β-Si3N4(0001) with 6.0 NH2 and 6.0 NH per nm², N atom (in C12H29N3Ta; bonded to 2 C and Ta; one of 2 alike) of the adsorbed product of the step N-H* + Ta(NtBu)(NEt2)3 → N-Ta(NtBu)(NEt2)2* + HNEt2, coverage 0.67 per nm² | r²SCAN on r²SCAN+rVV10 geometries (remark: the product may have lower forms) | Bader effective charge of nitrogen in the ground state: -1.29 e | atoms-in-molecules (AIM) charge on N with the core vacancy present and its charge counted: -1.19 e | change in adsorbate Bader electron population from the ground state to the core-hole state (overestimates electron transfer): 0.15 | initial-state N 1s CLS range over like atoms (max − min): 0.10 eV